Simulation summary

## Zn2AuCdY4 (Pmm2), +0.75% biaxial strain in the (100) plane
PBEsol results
D(E) averaged from about 0.2 eV below to about 0.2 eV above EF: 0.903 states/eV per atom
strain energy per atom: 0.650 meV/atom
⟨σ∥⟩ (tension positive): 0.663 GPa

## FeMn3Hf2 (R-3m)
BEEF-vdW results
remark: doubtful: the average over energy may be far from the value at the Fermi level itself, and can even change the other way
D(E) averaged from about 0.2 eV below to about 0.2 eV above EF: 0.899 states/eV per atom

## CoPtGeSi (P4mm), on the lattice of PtTiGeSi
r2SCAN results
remark: doubtful
D(E) averaged from about 0.2 eV below to about 0.2 eV above EF: 0.497 states/eV per atom
spin polarization ratio near the Fermi energy: -52.76 %

## ordered Zr2Zn0.5Cd0.5C (P-6m2)
r2SCAN-L results
D(E) averaged from about 0.2 eV below to about 0.2 eV above EF: 0.686 states/eV per atom

## 1T-TaTe2 (P-3m1)
vdW-DF3-opt2 results
D(E) averaged from about 0.2 eV below to about 0.2 eV above EF: 0.615 states/eV per atom
Fermi-surface average of vF: 4.997 10⁵ m/s

## Zn2Mg (C2/c)
LDA results
D(E) averaged from about 0.2 eV below to about 0.2 eV above EF: 0.263 states/eV per atom

## AlZr2O (P6_3/mmc)
HSE06 results
D(E) averaged from about 0.2 eV below to about 0.2 eV above EF: 0.429 states/eV per atom
VRH shear modulus G: 93.35 GPa
Young's modulus E in the Hill approximation: 232.7 GPa
C11: 267.8 GPa
C12: 73.58 GPa
C13: 112.5 GPa

## CoTi (Pnma)
LDA results
D(E) averaged from about 0.2 eV below to about 0.2 eV above EF: 0.832 states/eV per atom

## SnGeTe3 (P-31m), -2% biaxial strain in the (0001) plane
rev-vdW-DF2 results
D(E) averaged from about 0.2 eV below to about 0.2 eV above EF: 0.358 states/eV per atom
strain energy per atom: 4.828 meV/atom
⟨σ∥⟩ (tension positive): -1.277 GPa

## WRe2S4Te2 (P3m1)
LDA results
D(E) averaged from about 0.2 eV below to about 0.2 eV above EF: 0.455 states/eV per atom

## Mo2TiSe6 (P3m1), +1.8% shear strain between [1-100] and [11-20]
r2SCAN+D3(BJ) results
D(E) averaged from about 0.2 eV below to about 0.2 eV above EF: 0.154 states/eV per atom
strain energy per atom: 1.194 meV/atom
shear component of the stress tensor: 1.035 GPa

## PtTaS4 (P2/m)
r2SCAN+D3(BJ) results
D(E) averaged from about 0.2 eV below to about 0.2 eV above EF: 0.529 states/eV per atom

## Mo6NbTa2 (C2/m)
TASK results
D(E) averaged from about 0.2 eV below to about 0.2 eV above EF: 0.447 states/eV per atom

## Mn3Ti5 (P4/mmm), on the lattice of Zr5Mn3
PBEsol results
remark: doubtful
D(E) averaged from about 0.2 eV below to about 0.2 eV above EF: 0.964 states/eV per atom
spin polarization ratio near the Fermi energy: 48.14 %
maximum spin magnetic moment on a single atom: 0.608 μB

## Cu2NiTi (P2_1/m)
SCAN results
D(E) averaged from about 0.2 eV below to about 0.2 eV above EF: 0.584 states/eV per atom

## Al2Zn3Y (Cmmm), on the lattice of YCu3Al2
PBEsol results
D(E) averaged from about 0.2 eV below to about 0.2 eV above EF: 0.416 states/eV per atom

## Mg2Ti5 (C2/m), +1.5% uniaxial strain along [010]
WC results
D(E) averaged from about 0.2 eV below to about 0.2 eV above EF: 1.351 states/eV per atom

## InAg2Ni3 (C2), at 10 GPa
OFR2 results
D(E) averaged from about 0.2 eV below to about 0.2 eV above EF: 0.754 states/eV per atom

## Mn2CoPt (P4/mmm)
r2SCAN results
D(E) averaged from about 0.2 eV below to about 0.2 eV above EF: 0.621 states/eV per atom
spin polarization ratio near the Fermi energy: -16.12 %
maximum spin magnetic moment on a single atom: 3.682 μB

## Sn2Mn2Sm (I4/mmm), on the lattice of SmMn2Ge2
HSE06 results
D(E) averaged from about 0.2 eV below to about 0.2 eV above EF: 0.521 states/eV per atom
spin polarization ratio near the Fermi energy: 33.95 %
maximum spin magnetic moment on a single atom: 5.710 μB

## LaSb2 (Cmmm)
r2SCAN-L results
D(E) averaged from about 0.2 eV below to about 0.2 eV above EF: 0.525 states/eV per atom

## beta1-Ni3Si
AM05 results
D(E) averaged from about 0.2 eV below to about 0.2 eV above EF: 0.558 states/eV per atom
Fermi-surface average of vF: 1.491 10⁵ m/s

## Ru2NiAl (Fm-3m), +1% biaxial strain in the (001) plane
optPBE-vdW results
D(E) averaged from about 0.2 eV below to about 0.2 eV above EF: 1.205 states/eV per atom
Fermi-surface average of vF: 2.597 10⁵ m/s
strain energy per atom: 1.598 meV/atom
⟨σ∥⟩ (tension positive): 2.022 GPa

## Pt7Pd (Fm-3m), at 12 GPa
HSE06 results
D(E) averaged from about 0.2 eV below to about 0.2 eV above EF: 0.940 states/eV per atom